the second intermediate in the aqueous cleavage of the Ge-O bond of Ge(OH)3-OGe(OH)3 (a cluster model of GeO2) by acid hydrolysis with H3O⁺, 6 further explicit waters, etchant at 1 mol/L, associative path; at this point: adduct by B3LYP-D4/C-PCM => Ge-O distance (bond to the leaving group) 1.955 Å